1. Ca3Ni14Si (Cmmm): DFT-r2SCAN (remark: the magnetic order is undecided) magnetic moment 0.28 μB/atom
2. Al1 Ge1 Te1 (R3̄m): r2SCAN+rVV10 magnetic moment 0.00 μB/atom
3. Rh2FeSn (I4/mmm): DFT-r2SCAN magnetic moment 1.03 μB/atom; vs lab value: saturation moment per atom 0.925 μB (tetragonally distorted Heusler, 4.2 K)
4. Ge1 Ni2 Zn3 (Fd3̄m): DFT-r2SCAN magnetic moment 0.00 μB/atom
5. Mn3 Ni2 O8 (Pmn2₁): r2SCAN+U+rVV10 magnetic moment 0.38 μB/atom
6. Th2S3-type Ti₂O₃ (Pnma): DFT-HSE06 magnetic moment 0.00 μB/atom
7. Cs1 Nb6 S8 (P3̄): DFT-r2SCAN magnetic moment 0.00 μB/atom
8. perite PbBiO₂Cl: r2SCAN+rVV10 magnetic moment 0.00 μB/atom
9. Mg1 O6 Ru2 (P4₂/mnm): r2SCAN+U magnetic moment 0.00 μB/atom
10. B1 Zr2 (P4₂/mnm): DFT-r2SCAN magnetic moment 0.00 μB/atom
11. PtAsP (P213): DFT-r2SCAN magnetic moment 0.00 μB/atom
12. As32 Be15 Pb1 Si16 (I4̄): DFT-r2SCAN magnetic moment 0.00 μB/atom
13. Ge1 La1 Rh1 (P2₁/c): DFT-r2SCAN magnetic moment 0.00 μB/atom
14. Ag5Ga2 (C2/c): DFT-r2SCAN magnetic moment 0.00 μB/atom
15. orthorhombic perovskite CaHfS₃: r2SCAN+rVV10 magnetic moment 0.00 μB/atom
16. Bi12 O20 Sn1 (I23): DFT-r2SCAN magnetic moment 0.00 μB/atom